crystal, case, functional, remark, result
OH-terminated amorphous HfO₂ (6.7 OH nm⁻²), "reaction O-H* + HfCl4 → O-HfCl3* + HCl at a full inhibitor layer of dichlorodimethylsilane (bound by SiMe2Cl2 + H* → SiC2H6Cl* + HCl; 3.3 per nm²), less one molecule per cell,, 1.19 nm² surface unit cell, gas-phase pressure of 10 Pa", transition-state theory on rev-vdW-DF2//r2SCAN+rVV10, not checked against measurements; one patch of a glass that a learned potential made; with estimated vibrations, Arrhenius activation energy for reaction from the adsorbed state (250 °C) 0.99 eV; base-10 logarithm of the unimolecular rate constant from the adsorbed state in s⁻¹ at 250 °C 3.5; log10 of the backward rate constant (s⁻¹) at 250 °C 8.5; log10 of the reactive sticking probability at 250 °C -6.1
bare (110) face of tungsten, "reaction Hf(NMe2)4 → C8H23HfN4* + H* (by C-H scission; Hf(NMe2)4 = tetrakis(dimethylamido)hafnium) at a full inhibitor layer of phenylphosphonic acid (bound by PhPO3H2 → PC6H6O3* + ½ H2; 2.0 per nm²), less one molecule per cell,, 1.48 nm² surface unit cell, gas-phase pressure of 10 Pa", transition-state theory on optB88-vdW//r2SCAN+rVV10, not checked against measurements; with estimated vibrations, Arrhenius activation energy for reaction from the adsorbed state (250 °C) 0.34 eV; base-10 logarithm of the unimolecular rate constant from the adsorbed state in s⁻¹ at 250 °C 9.8; log10 of the backward rate constant (s⁻¹) at 250 °C 6.8; log10 of the reactive sticking probability at 250 °C 0.0
bare TiN(100) slab, "reaction [C4H9S]* + MoO2(acac)2 → acac* + [C4H9S]MoO2(acac) (MoO2(acac)2 = bis(acetylacetonato)dioxomolybdenum) at a full inhibitor layer of butanethiol (bound by BuSH → C4H9S* + ½ H2; 5.6 per nm²), less one molecule per cell,, 1.78 nm² surface unit cell, gas-phase pressure of 10 Pa", transition-state theory on optB88-vdW//r2SCAN+rVV10, "not checked against measurements; a higher saddle may lie on the way; a structure isn't fully relaxed; from a constrained structure, not a true saddle; its electronic state is in doubt; the reference layer relaxed to a lower form; with estimated vibrations", Arrhenius activation energy for reaction from the adsorbed state (250 °C) 3.25 eV; base-10 logarithm of the unimolecular rate constant from the adsorbed state in s⁻¹ at 250 °C -20.9
bare (111) face of copper, "reaction Mo(PhEt)2 → C16H19Mo* + H* (by C-H scission; Mo(PhEt)2 = bis(ethylbenzene)molybdenum), 1.48 nm² surface unit cell, gas-phase pressure of 10 Pa", transition-state theory on rev-vdW-DF2//r2SCAN+rVV10, this method missed its lab check on sticking probabilities; crowded by its periodic images; the adsorbed molecule is an ion; the path was followed in a higher electronic state; the saddle may be that of another motion; with estimated vibrations, Arrhenius activation energy for reaction from the adsorbed state (250 °C) 1.58 eV; base-10 logarithm of the unimolecular rate constant from the adsorbed state in s⁻¹ at 250 °C -2.0
bare (0001) face of ruthenium, "reaction [C4H9S]* + TiI4 → I* + [C4H9S]TiI3 at a full inhibitor layer of butanethiol (bound by BuSH → C4H9S* + ½ H2; 5.7 per nm²), less one molecule per cell,, 1.57 nm² surface unit cell, gas-phase pressure of 10 Pa", transition-state theory on r2SCAN+rVV10, "not checked against measurements; from a constrained structure, not a true saddle; the adsorbed precursor is ionized, so this holds only at about one per cell; the products lie above the transition state; the top may be a constrained point on the way into the layer; with estimated vibrations", Arrhenius activation energy for reaction from the adsorbed state (400 °C) 0.84 eV; log10 of the prefactor of the reaction from the adsorbed state in s⁻¹ at 400 °C 12.8; base-10 logarithm of the unimolecular rate constant from the adsorbed state in s⁻¹ at 400 °C 6.5
OH-terminated amorphous Al₂O₃ (7.2 OH nm⁻²), "reaction O-H* + MoO2Cl2 → O-MoO2Cl* + HCl at a full inhibitor layer of (dimethylamino)dimethyl(octyl)silane (bound by SiMe2(nOct)(NMe2) + H* → SiC10H23* + C2H7N; 2.7 per nm²), 1.11 nm² surface unit cell, gas-phase pressure of 10 Pa", transition-state theory on ωB97M-V//r2SCAN+rVV10, not checked against measurements; an unconfirmed saddle; one patch of a glass that a learned potential made; the slab has a lower form; with estimated vibrations, Arrhenius activation energy for reaction from the adsorbed state (400 °C) 1.13 eV; base-10 logarithm of the unimolecular rate constant from the adsorbed state in s⁻¹ at 400 °C 2.3; log10 of the reactive sticking probability at 400 °C -10.3
(2×1) oxygen-covered Mo(110) surface (½ ML in threefold sites), "reaction Ru(EtCp)2 → C14H17Ru* + H* (by C-H scission, on the surface's metal atoms; Ru(EtCp)2 = bis(ethylcyclopentadienyl)ruthenium) at a full inhibitor layer of aniline (bound by aniline → C6H6N* + ½ H2; 3.9 per nm²), less one molecule per cell,, 1.82 nm² surface unit cell, gas-phase pressure of 10 Pa", transition-state theory on r2SCAN+rVV10, not checked against measurements; with estimated vibrations, Arrhenius activation energy for reaction from the adsorbed state (250 °C) 1.38 eV; log10 of the prefactor of the reaction from the adsorbed state in s⁻¹ at 250 °C 13.5; base-10 logarithm of the unimolecular rate constant from the adsorbed state in s⁻¹ at 250 °C 0.2; log10 of the backward rate constant (s⁻¹) at 250 °C 5.6; log10 of the reactive sticking probability at 250 °C -11.3
"disordered RuO2 layer on Ru(0001), with 3.8 OH per nm² (a model of ruthenium's native oxide), carrying the product of O-H* + MoOCl4 → O-MoOCl3* + HCl", "reaction MoOCl3* + H2 → MoHOCl2* + HCl, 1.57 nm² cell, gas at 10 Pa", transition-state theory on r2SCAN+rVV10, not checked against measurements; one patch of a glass that a learned potential made, Arrhenius activation energy for reaction from the adsorbed state (250 °C) 0.96 eV; log10 of the prefactor of the reaction from the adsorbed state in s⁻¹ at 250 °C 10.9; base-10 logarithm of the unimolecular rate constant from the adsorbed state in s⁻¹ at 250 °C 1.7; log10 of the backward rate constant (s⁻¹) at 250 °C 10.0; Arrhenius activation energy for desorption of the gaseous product at 250 °C 0.17 eV; log10(ν_des / s⁻¹) of the gaseous product at 250 °C 13.6